Calculations on C8H40N4O16P4 (space group P2_1/c, #14) with r2SCAN+rVV10 yield a distance to the next valence band of 0.00 eV. Calculations on BaSb (space group P-62m) with HSE06 yield a theoretical band gap of 0.71 eV. Calculations on Sc4RhAgGa2 (space group R-3m, #166) with r2SCAN yield a nearest neighbours (Sc–Rh) of 2.77 Å, a nearest neighbours (Sc–Ga) of 2.83 Å and a nearest neighbours (Sc–Ag) of 2.93 Å. Calculations on Sc3Zn2Al3 (space group Cmcm, #63) with r2SCAN yield a states at the Fermi level of 0.52 per eV per atom. With r2SCAN, we obtain for La2Pd4InSn3 (space group P-4m2, #115) a volume of 22.7 Å³/atom. Calculations on CaPdO3 (space group P6_322, #182) with r2SCAN + spin-orbit coupling yield a valence spin splitting of 89 meV, a valence spin splitting coefficient α of 0.46 eV Å and a conduction spin splitting of 7 meV. With r2SCAN, we obtain for LaMgPt2Zn2 (space group P-3m1, #164) a volume of 19.2 Å³/atom. Calculations on SrIn2SnBi2 (space group Pmc21) with r2SCAN+rVV10 yield a volume of 32.4 Å³/atom.